Computed values

Within GGA-PBEsol, GdNi4Sn (space group Cmmm) is found to have a formation energy of -0.41 eV/atom.
Within MGGAC, ordered Cd0.5Hg0.5O (space group R-3m, no. 166) is found to have a calculated smallest direct gap of 1.107 eV.